Computed values

the UWC2(001) surface in Pnma (16.5 Å thick) was studied in r2SCAN+D3(BJ), where its density of states within about 0.2 eV of the Fermi level equals 0.875 states/eV per atom. Within r2SCAN+SOC, LaYAgZn in F-43m is found to have a density of states within about 0.2 eV of the Fermi level of 0.796 states/eV per atom and a mean Fermi velocity of 3.704 10⁵ m/s.